1. subsurface oxygen occupying an interstitial position in Rh(111), most stable subsurface site within 2.15 Å of the surface, 1.8 O per nm²: BEEF-vdW on rescaled rev-vdW-DF2 geometries (remark: the same calculation in rev-vdW-DF2 missed its lab check on pure metals) E_abs(O) relative to gas-phase H2O minus H2 (negative = energetically favorable) 3.09 eV, relative energy vs. surface O 2.73 eV